First-principles data

SbB3O6 (C2, #5) | HSE06@PBE | computed band gap: 5.2 eV
L11 PtCu (R-3m) | DFT (PBE) (remark: doubtful: it includes the strain energy of another functional's geometry) | E_f: -0.2 eV atom⁻¹
TaSbO5 (Pm, #6), biaxial ε_∥ = -4.5%, (001) plane | DFT (PBE) | computed band gap: 1.7 eV
Hg4Se3Te (Pmm2, #25) | DFT (PBEsol) | arithmetic mean of the Voigt and Reuss shear moduli: 14.03 GPa | Young's modulus (Voigt–Reuss–Hill average): 38.39 GPa | Poisson's ratio (Voigt–Reuss–Hill average): 0.368 | longitudinal sound speed in the polycrystalline material: 2.903 km s⁻¹ | S-wave velocity of the polycrystalline material: 1.326 km s⁻¹ | elastic-constant Debye temperature T_D: 142.6 K
Al2LuScO6 (P21/c, #14) | HSE06 hybrid DFT | computed band gap: 4.8 eV
M'-TaYO4 (P2/c, #13), biaxial ε_∥ = -1.6%, (001) plane | DFT (PBE) | maximum distance from Ta to its first-shell neighbors: 2.231 Å | strain along the (001) plane normal: 1.081 %
AlRu2Nb (P4/mmm, #123), [100] axis strained by +2.4%, remaining dimensions unchanged | DFT (PBE) | average nearest-neighbor distance ⟨d_NN⟩: 2.692 Å | minimum first-shell distance around Nb: 2.717 Å | maximum distance from Nb to its first-shell neighbors: 2.717 Å
Al3Y2N5 (R-3m, #166) | DFT (PBEsol) | directional harmonic mean hole mass ⟨1/m_h*⟩⁻¹: 0.431 m₀
AlScO3 (R3m, #160), under uniaxial strain of +2% in the [11-20] direction | HSE06 hybrid DFT | computed direct gap E_g,dir: 6.202 eV
RbCs2Br3 (I4/mmm, #139) | r2SCAN+D4+SOC (remark: doubtful: it includes the strain energy of another functional's geometry) | E_f: -2.1 eV atom⁻¹
MgZn2O3 (Cmc21), +1.5% biaxial strain in the (001) plane | rigid-ion Morse (force field) | ΔE vs. the undeformed cell: 2.289 meV atom⁻¹ | mean in-plane stress σ_∥ (positive = tensile): 1.969 GPa
NiAs-type MoN (P63/mmc, #194) | revPBE | DOS within ~0.2 eV of E_F: 0.467 states/eV per atom | average band velocity magnitude at E_F: 6.951 10⁵ m/s
PbMg5S3Se3 (Cm) | r2SCAN meta-GGA | average volume per atom: 26 Å³ per atom
TiPS4, sheet | DFT (PBEsol) | magnetic moment per atom: 0.1 μB per atom
Ta3NbSi4 (Pmm2, #25) | optB88-vdW (remark: doubtful: it includes the strain energy of another functional's geometry) | E_f: -0.2 eV atom⁻¹
SnGeN2 (I-42d) | DFT-LDA (remark: doubtful) | DOS within ~0.2 eV of E_F: 0.032 states/eV per atom